First-principles data

BiRhTeO6 (P-31c), electrons
functional: r²SCAN + spin-orbit coupling
remark: The undoped crystal's own electrons and holes change the coefficient by 10 μV/K or more up to 10¹⁸ per cm³ at 900 K, and the second set's often at heavier doping and lower temperature too. Those values hang on the gap, and on giving electrons and holes the same relaxation time. r2SCAN usually makes a gap too narrow. HSE06 gives these bands a gap of 2.36 eV
thermoelectric power at 300 K and a carrier density of 1e+18 cm⁻³: -580 μV/K
thermoelectric power at 300 K and a carrier density of 1e+19 cm⁻³: -383 μV/K
thermoelectric power at 300 K and a carrier density of 1e+20 cm⁻³: -196 μV/K
thermoelectric power at 300 K and a carrier density of 1e+21 cm⁻³: -63 μV/K

HfZrO4 (P-1), holes
functional: r²SCAN + spin-orbit coupling
thermoelectric power at 300 K and a carrier density of 1e+18 cm⁻³: 685 μV/K
thermoelectric power at 300 K and a carrier density of 1e+19 cm⁻³: 487 μV/K
thermoelectric power at 300 K and a carrier density of 1e+20 cm⁻³: 292 μV/K
thermoelectric power at 300 K and a carrier density of 1e+21 cm⁻³: 107 μV/K